Simulation summary

## Ag2CuSn in Pmn21, (100) surface, 7.1 Å film
PBE results
average distance from each atom to its closest neighbor: 2.837 angstrom
z_max − z_min of the slab's atomic positions: 5.095 angstrom
shortest interatomic distance: 2.777 angstrom

## InGa2Al3P6 in Cm, no. 8
mBJ results
hole effective mass (harmonic mean over directions): 0.339 m₀